Computed values

According to HSE06@PBE, Al1 Bi1 O3 (space group P63/mmc, hexagonal) (in the InAlO3 lattice) has a calculated min. direct gap of 2.892 eV.